Calculated properties

Calculations on Ta<sub>Ti</sub> (site 3 of 4) in ordered Zr<sub>0.5</sub>Ti<sub>0.5</sub>Si [Pm] (25% Ta) with GGA-PBEsol yield a unit-cell edge length a of 5.140 Å, a b of 3.710 Å, a unit-cell parameter c of 13.39 Å, a mean distance between the dopant and its 7 nearest neighbours of 2.697 Å and a per-atom volume change ΔV/V<sub>0</sub> of -0.026 %. Calculations on Al substituting for Ge in WGeSi [I4mm] (11.1% Al) with GGA-PBEsol yield a unit-cell edge length a of 3.249 Å, a unit-cell parameter c of 8.024 Å, a mean distance between the dopant and its 10 nearest neighbours of 2.665 Å and a per-atom volume change ΔV/V<sub>0</sub> of -0.028 %. With r²SCAN, we obtain for C<sub>N</sub> in ordered Hf<sub>0.5</sub>Zr<sub>0.5</sub>N [P-6m2] (5.56% C) a unit-cell edge length a of 3.165 Å, a unit-cell parameter c of 5.459 Å, a mean distance between the dopant and its 6 nearest neighbours of 2.275 Å and a per-atom volume change ΔV/V<sub>0</sub> of 0.419 %. Calculations on Ga substituting for In in Li2InAlS4 [I-4] (1 in 4) with GGA-PBE yield a unit-cell edge length a of 5.672 Å, a unit-cell parameter c of 10.67 Å, a mean distance between the dopant and its 4 nearest neighbours of 2.332 Å and a per-atom volume change ΔV/V<sub>0</sub> of -1.477 %. Calculations on LiYAlSi<sub>2</sub> [Imm2] with GGA-PBE yield a unit-cell edge length a of 4.031 Å, a b of 5.559 Å, a unit-cell parameter c of 8.557 Å, a volumetric mass density of 3.100 g cm⁻³, an avg. NN distance r<sub>NN</sub> of 2.650 Å and a shortest interatomic distance of 2.396 Å. Calculations on Tl<sub>2</sub>SnCl<sub>6</sub> [I4/mmm] with r²SCAN yield a unit-cell edge length a of 7.086 Å, a unit-cell parameter c of 10.02 Å, a volumetric mass density of 4.884 g cm⁻³, an avg. NN distance r<sub>NN</sub> of 2.688 Å and an average bond length from Tl to its 12 closest atoms of 3.544 Å. With GGA-PBE, we obtain for Sn<sub>Sb</sub> in InSb-I (1 in 16) a unit-cell edge length a of 6.634 Å, a mean distance between the dopant and its 4 nearest neighbours of 2.829 Å and a per-atom volume change ΔV/V<sub>0</sub> of -0.025 %. Calculations on Cu<sub>Ag</sub> in Li<sub>2</sub>AgIn [F-43m] (1 in 8) with GGA-PBEsol yield a unit-cell edge length a of 6.456 Å, a mean distance between the dopant and its 8 nearest neighbours of 2.726 Å and a per-atom volume change ΔV/V<sub>0</sub> of -1.361 %. With GGA-PBEsol, we obtain for a (100)-oriented film of InBi (about 12 Å thick) a unit-cell edge length a of 4.871 Å, a b of 4.897 Å, an avg. NN distance r<sub>NN</sub> of 3.118 Å and a z<sub>max</sub> − z<sub>min</sub> of the atomic positions of 9.711 Å. Calculations on Ga<sub>Cd</sub> in wurtzite CdTe (5.56% Ga) with r²SCAN yield a unit-cell edge length a of 4.632 Å, a unit-cell parameter c of 7.597 Å, a mean distance between the dopant and its 4 nearest neighbours of 2.796 Å and a per-atom volume change ΔV/V<sub>0</sub> of -0.004 %. Calculations on Bi<sub>3</sub>SbSe<sub>2</sub>Te<sub>4</sub> [Pm] with PBE+D3(BJ) yield a unit-cell edge length a of 7.405 Å, a b of 4.271 Å, a unit-cell parameter c of 10.20 Å, a volumetric mass density of 7.523 g cm⁻³, an avg. NN distance r<sub>NN</sub> of 2.993 Å and a conventional unit-cell parameter β of 104.1 degrees. With GGA-PBE, we obtain for W2Ta [P-3m1] a unit-cell edge length a of 4.547 Å, a unit-cell parameter c of 2.794 Å, a volumetric mass density of 18.21 g cm⁻³, an avg. NN distance r<sub>NN</sub> of 2.779 Å and a shortest interatomic distance of 2.772 Å. Calculations on Cu substituting for Mn in CsMn2P2 [I4/mmm] (10% Cu) with GGA-PBE yield a unit-cell edge length a of 3.813 Å, a unit-cell parameter c of 14.79 Å, a mean distance between the dopant and its 4 nearest neighbours of 2.362 Å and a per-atom volume change ΔV/V<sub>0</sub> of -0.244 %. Calculations on CoCuAl2 [Pmn21] with GGA-PBEsol yield a unit-cell edge length a of 4.123 Å, a b of 4.709 Å, a unit-cell parameter c of 5.014 Å, a volumetric mass density of 6.019 g cm⁻³, an avg. NN distance r<sub>NN</sub> of 2.458 Å and a shortest interatomic distance of 2.447 Å. Calculations on Ag<sub>Cd</sub> (next to 3 S and 3 Se) in Cd<sub>4</sub>Mg<sub>2</sub>S<sub>3</sub>Se<sub>3</sub> [P-3m1] (25% Ag) with r²SCAN yield a unit-cell edge length a of 3.854 Å, a unit-cell parameter c of 19.09 Å, a mean distance between the dopant and its 6 nearest neighbours of 2.739 Å and a per-atom volume change ΔV/V<sub>0</sub> of -1.483 %. Calculations on Ga4AlP5 [I-4] with GGA-PBE yield a unit-cell edge length a of 8.704 Å, a unit-cell parameter c of 5.505 Å, a volumetric mass density of 3.669 g cm⁻³, an avg. NN distance r<sub>NN</sub> of 2.382 Å and a shortest interatomic distance of 2.379 Å.